First-principles data

crystal  space group  system  theory  remark  mean lattice thermal conductivity in r2SCAN+U at 300 K [W/(m K)]  lattice thermal conductivity in its worst direction at 300 K by the Boltzmann equation in r2SCAN+U [W/(m K)]  ratio of the best direction's lattice thermal conductivity to the worst's at 300 K by the Boltzmann equation in r2SCAN+U
tetragonal Mg₄VO₅  No. 87  temperature: 300  Boltzmann equation in r2SCAN+U  without scattering by spins  33.3  32.97  1.03